Simulation summary

We ran r2SCAN shifted to the HSE06 gap on KDy(SO4)2·H2O [P21/c, no. 14] and found that its long-wavelength index of refraction is 1.60, its ion-clamped dielectric constant is 2.55, its real part of the complex refractive index at 589 nm is 1.61, its birefringence in the long-wavelength limit is 0.021, its birefringence at 589 nm is 0.022 and its Abbe number is 78. Experimentally, it has a refractive index of 1.579 (single crystal, at 488 nm, middle principal value, 298 K). We ran r2SCAN+rVV10 on BaZn3Sb3 [R-3, no. 148] and found that its mean imaginary dielectric constant ε₂ due to interband transitions at wavelengths of 800 to 2500 nm is 12. When Y3Ag4Al4 [Immm, no. 71] is calculated with r2SCAN, the bulk modulus K is 82 GPa. We ran r2SCAN on Fe(IO3)3 [P63, no. 173] and found that its size of the spin moment per iron atom with spin-orbit interaction included is 3.92 μ_B. We ran r2SCAN on LaYMg2Ag4 [R-3m, no. 166] and found that its average Bader volume of La is 23.6 Å3, its average Bader volume of Y is 16.3 Å3, its average Bader volume of Mg is 8.3 Å3 and its average Bader volume of Ag is 31.0 Å3. When C6H3ClN2O4 [P212121] is calculated with r2SCAN with spin–orbit coupling, the spin splitting of the valence band is 0.00 meV and the conduction-band spin splitting is 1 meV. We ran r2SCAN on Cu2U3S7 [P63, no. 173] and found that its energy above the ground-state hull is 0.0 meV atom⁻¹, its cohesive energy is 5.22 eV per atom, its crystallographic density Dx is 7.45 g cm⁻³ and its DFT+SOC formation energy is -1.481 eV per atom. When Tl3Al7S12 [P21, no. 4] is calculated with r2SCAN, the energy separation between the two highest valence bands is 0.00 eV.